DFT results

## KVO₂(SO₄)·H₂O (P2₁/c, no. 14)
Boltzmann equation in r2SCAN results
mean phonon Γ/ω (r2SCAN, 300 K): 8.4 %

## Ag₂GaBSe₄ (I4̄, no. 82)
Meep, on r2SCAN with the gap of HSE06 results
wire-grid extinction ratio (ER) at λ = 193 nm: 30.1 dB
transmittance of the wire-grid polariser at a wavelength of 193 nm: 27 %

## sulvanite Cu₃NbS₄ (P4̄3m, no. 215)
r²SCAN results
phonon thermal conductivity κ_ph in the direction where it is highest, from the Boltzmann equation with r2SCAN at room temperature: 4.24 W m-1 K-1

## (010) Ti₃ZnN surface (Cmcm, no. 63)
r2SCAN+rVV10 results
WF: 4.1 eV